Within optB88-vdW, the W₃Ta₅(110) surface (P4/mmm, No. 123) (film 4.6 angstroms in thickness) (remark: doubtful: it includes the strain energy of another functional's geometry) is found to have a surface energy of 2.99 J/m².
the Al₅Cu₄Rh(110) surface (P4/m, No. 83) (film 9.3 angstroms in thickness) was studied in HISS (remark: doubtful: it includes the strain energy of another functional's geometry), where its surface energy equals 1.62 J/m².
the MoW₂Nb₈(001) surface (C2/m, No. 12) (film 12.2 angstroms in thickness) was studied in PBEsol, where its surface energy equals 3.06 J/m².
Within WC, the Zn₂MnN₃(100) surface (Cmc2₁, No. 36) (film 9.4 angstroms in thickness) (remark: not the ground state; doubtful: it includes the strain energy of another functional's geometry) is found to have a surface energy of 1.28 J/m².
Within mBEEF, the Pt₄Rh₃Ru₂(001) surface (C2/m, No. 12) (film 11.6 angstroms in thickness) (remark: doubtful: it includes the strain energy of another functional's geometry) is found to have a surface energy of 1.96 J/m².
Within r²SCAN, the CsCl-type AgSc(110) surface (film 9.6 angstroms in thickness) is found to have a surface energy of 1.25 J/m².
the Ir₃Si(101) surface (I4/mcm, No. 140) (film 6.6 angstroms in thickness) was studied in vdW-DF2 (remark: doubtful: it includes the strain energy of another functional's geometry), where its surface energy equals 1.71 J/m².
Within vdW-DF2, the ordered Ta₀.₈₇₅Nb₀.₁₂₅(100) surface (I4/mmm, No. 139) (film 7.0 angstroms in thickness) (remark: doubtful: it includes the strain energy of another functional's geometry) is found to have a surface energy of 1.93 J/m².
Within N12, the Pt₂FeZr₅(100) surface (Pbam, No. 55) (film 7.2 angstroms in thickness) (remark: doubtful: it includes the strain energy of another functional's geometry) is found to have a surface energy of 1.68 J/m².
Within PBEsol, the Zn₂Ag₂Au₃(001) surface (C2/m, No. 12) (film 6.3 angstroms in thickness) is found to have a surface energy of 1.40 J/m².
the ordered Sr₀.₈Ca₀.₂O(001) surface (I4/m, No. 87) (film 10.1 angstroms in thickness) was studied in N12-SX (remark: doubtful: it includes the strain energy of another functional's geometry), where its surface energy equals 0.56 J/m².
the SnPb₂SSe₂(100) surface (Imm2, No. 44) (film 4.2 angstroms in thickness) was studied in HSE06, where its surface energy equals 0.13 J/m².
the Bi₃AsS₃(010) surface (P2₁/m, No. 11) (film 4.1 angstroms in thickness) was studied in HSE06, where its surface energy equals 0.19 J/m².
Within r²SCAN, the InAg₄Au(100) surface (C2/m, No. 12) (film 13.0 angstroms in thickness) is found to have a surface energy of 0.94 J/m².
the ordered Ba₂.₅Ca₀.₅Mg₂(110) surface (P4/mmm, No. 123) (film 12.2 angstroms in thickness) was studied in r²SCAN, where its surface energy equals 0.41 J/m².
the InRh₂Ta₂(001) surface (I4/mmm, No. 139) (film 8.4 angstroms in thickness) was studied in TM (remark: doubtful: it includes the strain energy of another functional's geometry), where its surface energy equals 4.07 J/m².